Calculated properties

DFT (PBE) gives LuIn3O6 (Cm) a Lu-site bond length averaged over the 4 nearest neighbours of 2.199 Å.